Calculated properties

Formula, Symmetry, Method, Remark, Magnetic moment [μ_B/atom]
Sc5Cu2, I4/mmm, r²SCAN, -, 0.15
Ag₇CuCr₈Hf₈S₃₂, Fmm2, HSE, the magnetic order is undecided, 0.00
sodium tantalate (NaTaO₃), C2/m, r2SCAN+rVV10, -, 0.00
Rb₂ZnTe₂, Ibam, r²SCAN, -, 0.00
Sr₂La₂CoFeO₈, Pm, r2SCAN+U, -, 0.00
Nb₈Mo₇AsO₃₂, Fmm2, r2SCAN+U, -, 0.06
Rb₂GeTe₅, I4/mcm, r2SCAN+rVV10, -, 0.00
Ga2BiP, I-42d, HSE06+D3, -, 0.00